When C54 TiSi$_2$(110) surface (6.2 Å film) is calculated with r2SCAN+D3(BJ), the γ$_{surf}$ is 2.51 J m⁻².
We ran MS-PBEl on Cl1 Cu1 I1(100) surface in P-1 (16.2 Å film) (remark: doubtful: it includes the strain energy of another functional's geometry) and found that its γ$_{surf}$ is 0.18 J m⁻².
We ran PBEsol on Al2 Ge2 Sr3(010) surface in Immm (9.6 Å film) and found that its γ$_{surf}$ is 0.88 J m⁻².
We ran AM05 on Ag5 Cu2(11-20) surface in R-3m (7.0 Å film) (remark: doubtful: it includes the strain energy of another functional's geometry) and found that its γ$_{surf}$ is 1.31 J m⁻².
When As1 N2 P1 V4(11-20) surface in P-6m2 (7.5 Å film) is calculated with optB88-vdW (remark: doubtful: it includes the strain energy of another functional's geometry), the γ$_{surf}$ is 1.81 J m⁻².
When Ir2 Pt1 Ti3(110) surface in P4/mmm (8.1 Å film) is calculated with PBEsol, the γ$_{surf}$ is 2.45 J m⁻².
We ran PBEsol on In1 Sc1 Zn1(10-10) surface in P-62m (13.1 Å film) and found that its γ$_{surf}$ is 1.25 J m⁻².
We ran MACE-MPA-0 (machine-learned potential) on Cu1 Ni1 Rh1 Zn1(110) surface in F-43m (8.2 Å film) and found that its γ$_{surf}$ is 1.43 J m⁻².